Computed values

formula; space group; case; functional; remark; result
loss of one O atom from adsorbed CH₃CH(O)CHN(CH₂)CH₂ to the surface, forming CH₃CHCHN(CH₂)CH₂* and O*, on Si-terminated NiSi₂(111); -; -; harmonic transition-state theory on rev-vdW-DF2; this method missed its lab check on barriers; "log₁₀ of the forward rate constant kf (s⁻¹) at 200 °C 2.9; log₁₀ of the forward rate constant kf (s⁻¹) at 300 °C 4.8; log₁₀ of the forward rate constant kf (s⁻¹) at 400 °C 6.2"
WCl6 adsorbed on Si(100)-(2×1), with one H on each dimer atom; -; coverage 0.85 per nm², intact; r²SCAN+rVV10; the gap nearly closes, so it's sensitive to the cell and method; "net Bader charge of the adsorbate -0.23 e; adsorption-induced vacuum level shift 0.46 eV"
non-crystalline In–Ga–Zn oxide with [In]:[Ga]:[Zn] = 3:1:1; -; "O atom (neighbours Ga at 1.86 Å (which has 5 O), Ga at 1.90 Å (4 O), In at 2.05 Å (5 O); 2.48 Å from the defect) at an O vacancy holding one H (charge +1; as H on metal; the missing O was bonded to 3 In and 1 Ga; nearest metals Ga at 1.7 Å, In at 2.3 Å, In at 2.6 Å, In at 2.7 Å and In at 3.3 Å)"; HSE06 ΔSCF on r²SCAN geometries; "not checked against measurements; a learned potential made the glass; without the cell's charged background, about 0.2 eV higher per unit of positive charge"; O 1s core-level binding energy shift relative to the O average in the defect-free film -0.03 eV
non-crystalline In-Ga oxide of metal composition In:Ga = 1:1; -; "In atom (with a share of the trapped electrons; neighbours O at 2.07, 2.13, 2.20 and 2.22 Å; nearest metal Ga at 2.99 Å; 1.97 Å from the defect) at an O vacancy (charge 0; the missing O was bonded to 3 In; nearest metals In at 1.8 Å, In at 2.0 Å, In at 2.0 Å, Ga at 3.2 Å and In at 3.6 Å)"; r²SCAN; a learned potential made the glass; defect-induced increase in the s-electron population of the atom's sphere 0.05
silylation channel of the gas-phase Al(CH₃)₃ + SiHCl₃ reaction leading to Al(SiCl₃)(CH₃)₂ + CH₄; -; -; ωB97M-V//ωB97X-D3(BJ); -; "Eckart transmission coefficient for the highest-energy transition state at 100 °C 3.8; Eckart transmission coefficient for the highest-energy transition state at 200 °C 2.1; Eckart transmission coefficient for the highest-energy transition state at 300 °C 1.6; Eckart transmission coefficient for the highest-energy transition state at 400 °C 1.4"
α-quartz silica; -; substitutional Ga impurity at the Si site paired with a substitutional C impurity at the O site, charge -1, spin 1, about C1 symmetry, nucleus: O with 1 Si at 1.57 Å and 1 Ga at 1.82 Å, 2.97 Å from the atom with the most spin; DD-PBE0 on HSE06 geometries; -; "isotropic ¹⁷O HFCC -10.9 MHz; ¹⁷O anisotropic HFCC A_aniso (A∥ = A_iso + 2A_aniso) -1.45 MHz; electric quadrupole interaction constant eQV_zz/h of O-17 -4.39 MHz; spin-up minus spin-down electron count in the atom's Voronoi cell 0.021 electrons"
reaction of Mo(C₆H₆)₂(g) with 6 H₂(g) to give Mo(s) and 6 C₂H₄(g); -; -; r²SCAN+rVV10//rev-vdW-DF2; this method missed its lab check, putting depositions too far uphill; "ΔE_elec of reaction -0.32 eV; Gibbs free energy change at 200 °C for gaseous reactants and products each at 1 bar -0.05 eV; Gibbs free energy change at 300 °C for gaseous reactants and products each at 1 bar -0.16 eV; Gibbs free energy change at 400 °C for gaseous reactants and products each at 1 bar -0.25 eV"
substitutional S at the Co site 4.3 Å below the Co/Si-terminated CoSi(100) surface; -; S relaxes off the site; rev-vdW-DF2; "this method missed its lab check on pure metals; the clean slab may be magnetic"; E_sub (S vs. H₂S(g) − H₂(g), Co vs. FM solid Co) 4.09 eV
gaseous ReMe4; -; name: tetramethylrhenium; ωB97M-V//ωB97X-D3(BJ); -; vertical ionization energy 6.33 eV
the intrinsic stacking fault on (111) in a random zinc-blende Ga0.5Al0.5As alloy; -; without segregation; r²SCAN; this method missed its lab check; areal fault energy 37.4 mJ/m²
reactant complex (RC) of HfI₄(g) + Si(NH₂)₄(g) → Hf(NHSi(NH₂)₃)I3(g) + HI(g); -; "singlet; second reactant: a molecular model of an amino group; surface modeled: silicon nitride"; PW6B95-D3(BJ)//ωB97X-D3(BJ); not checked against measurements; relative enthalpy at 298 K (vs. separated reactants) -166.1 kJ/mol
wurtzite GaN; P63mc; P on N's site next to interstitial H, charge -1, Cs symmetry, atom: the defect's H, with 3 Ga as neighbours; r²SCAN; -; "largest eigenvalue of the on-site force-constant matrix (all other atoms held fixed) 11.9 eV/Å²; self-force constant along the middle principal axis with the rest of the lattice frozen 6.64 eV/Å²; on-site force constant along the softest direction (all other atoms fixed) 5.26 eV/Å²; EZP(H) − EZP(D) in the harmonic approximation 78 meV"
aqueous [BF(OH)₃]⁻ → [BF₂(OH)₂]⁻ conversion by HF with release of H₂O; -; undissociated molecules at 1 mol/L in pure water, no explicit solvent; ωB97M-V/C-PCM//B3LYP-D4; ωB97M-V favors borates' fluorination far too much, to judge by measurements; free energy of reaction ΔGr (T = 25 °C) -57.0 kJ/mol
additional yttrium atom in the amorphous SiO₂ matrix; -; charge +1, mean over cells; r²SCAN+rVV10 on r²SCAN geometries; "the same calculation in r2SCAN missed its lab check; a learned potential made the glass; a lower path may be missing"; barrier to diffuse 10 Å from its lowest-energy site 3.42 eV
hydroxylated α-Al2O3(0001), with 15.3 bridging OH per nm²; -; "band of the O-H stretch of hydrogen-bonded OH bonded to two Al (the lower in wavenumber of 2 such; one mode per cell) at the reacting site after the step O-H* + O-MoF5* → (O)2MoF4* + HF (earlier: MoF6 binds at O-H and loses F as HF), 1.4 nm² cell"; PBEsol; "not checked against measurements; the product may have lower forms; rough, from few k-points"; integrated IR absorption intensity per cell, summed over both in-plane polarisations 470 km/mol
copper; Fm3̄m; W dissolved; r²SCAN; this method missed its lab check on differences between solutes; equilibrium Ea for diffusion via vacancies, from the ground-state site 2.26 eV
otherwise H-covered Ge(110); -; band of the Ge-H stretch of GeH bonded to two Ge (one mode per cell) at the reacting site after the step GeH3* → GeH* + H2(g) (at two bonded surface atoms (Ge-GeH3 and Ge-H)), 1.4 nm² cell; r²SCAN+rVV10; "not checked against measurements; this method's intensities are noisy on Si and Ge, and weak ones by twofold or more; the product may have lower forms"; IIR per cell (E ⊥ surface) 7.7 km/mol
CH₂NC(CH₃)NC on the (111) surface of nickel; -; -; optB88-vdW//rev-vdW-DF2; the same calculation in rev-vdW-DF2 missed its lab check; E_form (ref. CH₄(g), NH₃(g), H₂(g)) 4.66 eV
HexSH adsorbed on bare θ-TaN(0001), ending in Ta; -; coverage 1.12 per nm², reacted: split into C6H13S (on Ta) and H (on Ta), 1 S-H bond opened; vdW-DF2; "the same calculation in r2SCAN+rVV10 missed its lab check; the surface is metastable, as it has a lower form; other products may be lower"; E_ads for reactive adsorption from the gas phase (negative if exothermic) -3.94 eV
the reaction CH3C(CH2)CH3* → CH3CCH3* + CH2* on Si-terminated tetragonal WSi2(112); -; -; harmonic transition-state theory on RPBE//rev-vdW-DF2; -; "log₁₀ of the forward rate constant kf (s⁻¹) at 200 °C -2.6; log₁₀ of the forward rate constant kf (s⁻¹) at 300 °C 0.2; log₁₀ of the forward rate constant kf (s⁻¹) at 400 °C 2.2; log10 of the reactive uptake coefficient per gas-surface collision at T = 300 °C -15.7"
reaction dmbd* → CH3C(CH)C(CH2)CH3* + H* on Ru/Si-terminated CsCl-type RuSi(110); -; dmbd: 2,3-dimethylbutadiene; harmonic transition-state theory on optB88-vdW//rev-vdW-DF2; the same calculation in rev-vdW-DF2 missed its lab check on barriers; "log₁₀ of the forward rate constant kf (s⁻¹) at 200 °C 0.7; log₁₀ of the forward rate constant kf (s⁻¹) at 300 °C 2.9; log₁₀ of the forward rate constant kf (s⁻¹) at 400 °C 4.4; log10 of the reverse rate constant in s⁻¹ at 300 °C, per site at unit coverages 5.4; log10 of the reactive uptake coefficient per gas-surface collision at T = 300 °C -4.1"
atomic Cl adsorbed on hydroxylated monoclinic ZrO2(-111), with 2.3 terminal OH, 2.3 bridging OH and 2.3 H2O per nm²; -; coverage 0.75 per nm²; r²SCAN+rVV10; -; "surface distortion energy 0.48 eV; adsorbate-surface interaction energy relative to the deformed fragments -1.89 eV; nonlocal correlation contribution to the adsorption energy (dispersion) -0.17 eV; ΔE_ZPE on adsorption 0.03 eV; highest harmonic wavenumber of the adsorbate 277 cm^-1"
a Si dangling bond (backed by two Si and one Ge) with added H near the interface of HfO2/SiO2 on Si0.5Ge0.5(001) strained to Si; -; 0.6 Å into the Si0.5Ge0.5 from interface 1, the upper (001) face of Si0.5Ge0.5 against SiO2; r²SCAN; "one site in one model; this method missed its lab check"; "r(Si-H) at charge 0 1.492 Å; harmonic Si-H stretch frequency at charge 0 2161 cm^-1; fundamental Si-H stretch frequency (anharmonic), charge state 0 2091 cm^-1; harmonic Si-D stretch wavenumber at charge state 0 1555 cm^-1; anharmonic Si-deuterium stretching vibrational frequency in the 0 charge state 1518 cm^-1"
monoclinic (P21/c) Hf0.5Zr0.5O2 with Lu on 18.8% of the cation sites and compensating vacancies on 4.69% of the O sites; -; stress-free, one quasi-random Hf13Zr13Lu6O61 cell; r²SCAN+rVV10; the monoclinic phase is strongly distorted; "effective CN of O 3.4; average first-shell bond length of O 2.140 Å"